Simulation summary

crystal & space group & theory & work function [eV] \\
\hline
TiTe$_3$(001) & P2$_1$/m & optB86b-vdW & 4.9 \\